We ran r2SCAN on copper gold antimonide (CuAuSb4) in Fdd2, #43 and found that its mean Au–neighbor distance (6 nearest neighbors) is 2.775 angstrom.